First-principles data

Q: What does HSE06 give for a boron interstitial (B_i) in hafnium silicate in #141 (remark: a lower state may be missing; a charge may not be stable; this method missed its lab check on levels)?
A: The ZPL energy for hole capture by the -2 charge state is 5.87 eV, the lattice reorganization energy λ (h⁺ capture, initial q = -2) is 1.55 eV, the free-to-bound emission peak (radiative hole capture, initial q = -2) is 4.32 eV and the photoluminescence linewidth at room temperature for recombination of a valence-band hole with the defect in charge state -2 is 0.83 eV.

Task: estimate the LAK on r2SCAN geometries result for an O atom (bonded to 1 In, 1 Ga and 2 Zn at 1.80 to 2.30 Å) in amorphous InGaZnO4 of low density (5.24 g/cm³) (defect-free, quenched sample 6) (remark: such values missed their lab check; a learned potential made the glass).
Answer: C_Q(¹⁷O) 3.40 MHz

Task: estimate the r2SCAN+rVV10 result for an O atom (bonded to H and C, and to Ti of the surface) of intact adsorbed tBuCOOH on bare TiN(100) surface (coverage = 0.86/nm2) (remark: at best metastable, as a reacted form is lower).
Answer: O–H bond length 0.97 Å, O–C bond length 1.56 Å, O(adsorbate)-Ti(surface) bond distance 2.13 Å and height relative to the topmost heavy atom of the surface before adsorption 2.0 Å

Q: What does r2SCAN+rVV10//rev-vdW-DF2 give for Mo(CH3NCH2)(ads) → Mo(ads) + CH3NCH2(ads) on Mo(111) (remark: the same calculation in rev-vdW-DF2 missed its lab check)?
A: The E_a from the adsorbed reactant is 0.71 eV.

Task: estimate the RPBE//rev-vdW-DF2 result for the reaction CH3CH(CH3)NCCH3* → CH3C(CH3)NCCH3* + H* on Al-terminated θ-CuAl2(001).
Answer: E_a from the adsorbed reactant 0.93 eV

Task: estimate the scalar-relativistic Hartree-Fock result for an isolated pair of neutral He and V atoms (lowest electronic state found, spin-unrestricted) (remark: unlike r2SCAN's).
Answer: net number of unpaired spins at a separation of 0.07 Å 7, net number of unpaired spins at a separation of 0.2 Å 3, net number of unpaired spins at a separation of 0.25 Å 3, net number of unpaired spins at a separation of 0.3 Å 3, net number of unpaired spins at a separation of 0.4 Å 3 and net number of unpaired spins at a separation of 0.45 Å 3

Task: estimate the ωB97M-V//ωB97X-D3(BJ) result for gaseous Mg(NH2)(NEtMe) (name: amido(ethylmethylamido)magnesium).
Answer: contribution of nitrogen 2p atomic orbitals to the molecular orbital that loses an electron on vertical ionization 77 %, contribution of hydrogen 1s atomic orbitals to the molecular orbital that loses an electron on vertical ionization 19 % and hole-orbital RMS radius (vertical ionisation) 1.5 Å

Task: estimate the r2SCAN+rVV10//rev-vdW-DF2 result for Rh(CH2CHCH2)3* → Rh(CH2CHCH2)2* + CH2CHCH2* on Rh(111) (remark: the same calculation in rev-vdW-DF2 missed its lab check; it probably has a faster way to split; the saddle is mainly another motion than the bond's breaking; the slab's lower magnetic state isn't used).
Answer: E_a from the adsorbed reactant 0.43 eV and transition-state level on the energy profile, with the gas-phase reactant as zero -1.19 eV